Mobile electrons in Cd<sub>5</sub>S<sub>4</sub>Se in R3m, #160 was studied in HSE06 + SOC, where its Seebeck coefficient at 600 K and a carrier concentration of 1e+18 cm⁻³ equals -351 uV/K, its Seebeck coefficient at 600 K and a carrier concentration of 1e+19 cm⁻³ equals -168 uV/K and its Seebeck coefficient at 600 K and a carrier concentration of 1e+20 cm⁻³ equals -53 uV/K.

P-type conduction in Ba<sub>3</sub>OSi in Imma, #74 was studied in r2SCAN + SOC (remark: The undoped crystal's own electrons and holes change the coefficient by 10 μV/K or more up to 10¹⁸ per cm³ at 300 K, up to 10¹⁹ at 600 K and up to 10²⁰ at 900 K, and the second set's often at heavier doping and lower temperature too. Those values hang on the gap, and on giving electrons and holes the same relaxation time. r2SCAN usually makes a gap too narrow. HSE06 gives these bands a gap of 0.34 eV), where its Seebeck coefficient at 600 K and a carrier concentration of 1e+18 cm⁻³ equals 47 uV/K, its Seebeck coefficient at 600 K and a carrier concentration of 1e+19 cm⁻³ equals 240 uV/K, its Seebeck coefficient at 600 K and a carrier concentration of 1e+20 cm⁻³ equals 184 uV/K and its Seebeck coefficient at 600 K and a carrier concentration of 1e+21 cm⁻³ equals 97 uV/K.

Mobile electrons in BBaBiS<sub>4</sub> in C2/m, #12 was studied in r2SCAN + SOC, where its Seebeck coefficient at 600 K and a carrier concentration of 1e+18 cm⁻³ equals -709 uV/K, its Seebeck coefficient at 600 K and a carrier concentration of 1e+19 cm⁻³ equals -511 uV/K, its Seebeck coefficient at 600 K and a carrier concentration of 1e+20 cm⁻³ equals -313 uV/K and its Seebeck coefficient at 600 K and a carrier concentration of 1e+21 cm⁻³ equals -121 uV/K.

Mobile electrons in C<sub>2</sub>CaN<sub>2</sub>O<sub>2</sub> in R3c, #161 was studied in r2SCAN + SOC, where its Seebeck coefficient at 600 K and a carrier concentration of 1e+18 cm⁻³ equals -774 uV/K, its Seebeck coefficient at 600 K and a carrier concentration of 1e+19 cm⁻³ equals -575 uV/K, its Seebeck coefficient at 600 K and a carrier concentration of 1e+20 cm⁻³ equals -376 uV/K and its Seebeck coefficient at 600 K and a carrier concentration of 1e+21 cm⁻³ equals -173 uV/K.